Simulation summary

[r2SCAN+rVV10] Sr4BiPO (space group I4mm) (remark: without LO-TO splitting): maximum zone-center phonon frequency (no LO-TO splitting) = 331 cm⁻¹